## B2 LiPd
DFT (PBEsol) results
density of states within about 0.2 eV of the Fermi level: 0.356 states/eV per atom
mean Fermi velocity: 7.344 10⁵ m/s

## Cr2Tb2EuO7 in C2/m
PBE+U results
lattice constant a: 5.606 Å
lattice constant b: 19.37 Å
lattice constant c: 5.511 Å
β of the conventional cell: 90.20 °

## Ba3O2Se in P-3m1
SevenNet-0 (machine-learned potential) results
shear modulus (Hill average): 22.88 GPa
Young's modulus (Hill average): 60.22 GPa
elastic constant C11: 79.33 GPa
elastic constant C12: 44.71 GPa
elastic constant C13: 39.09 GPa
elastic constant C33: 87.14 GPa

## tetragonal HfO2, biaxially strained by -2% in the (110) plane
DFT (PBEsol) results
lowest optical phonon at the zone centre (negative if imaginary): 106.0 cm⁻¹

## perovskite MgKF3
DFT (PBEsol) results
formation energy: -3.32 eV per atom

## Mn2TmSi in P63/mmc
DFT (PBE) results
volume: 15.4 Å³ per atom

## In4ScAlN6 in P3m1, at 15 GPa
PET-OMat-S (machine-learned potential) results
volume: 13.6 Å³ per atom

## Sn2GeC in P3m1
PET-OMAD-S (machine-learned potential) results
elastic constant C44: 32.64 GPa
Poisson's ratio (Hill average): 0.311
Vickers hardness (empirical estimate): 4.752 GPa
longitudinal speed of sound in a polycrystal: 4.304 km/s
transverse speed of sound in a polycrystal: 2.255 km/s
elastic Debye temperature: 269.6 K

## Zn2CdMgO4 in P4mm
DFT (PBE) results
remark: doubtful
hole mass (harmonic mean over directions): 0.654 m_e

## FeSrNO2 in P4/mmm
PET-OMat-S (machine-learned potential) results
elastic constant C44: 40.64 GPa

## PbAgPt in Imma, sheared by +2.25% between the [010] and [100] axes
DFT (PBEsol) results
density of states within about 0.2 eV of the Fermi level: 0.643 states/eV per atom

## VZrSe4 in Pc
SCAN results
calculated band gap: 0.00 eV